Simulation summary

[r2SCAN] La3Ni8Y in #8: unit cell dimension a = 8.897 Å, lattice constant b = 5.136 Å, lattice parameter c = 8.900 Å
[r2SCAN] AlRh5 in #65: unit cell dimension a = 3.791 Å, lattice constant b = 11.45 Å, lattice parameter c = 3.788 Å